Simulation summary

Compound, Symmetry, Case, Functional, Remark, Result
MgCd3Ta4Cu16, P-43m, -, DFT-PBEsol, -, cell volume per atom 13.5 Å³ per atom
Hf3Ge2, "P4/mbm, no. 127", "substitutional bismuth on the hafnium site (4-fold site), site fraction 1/18", r2SCAN+SOC, doubtful: it includes the strain energy of another functional's geometry, substitutional energy 3.27 eV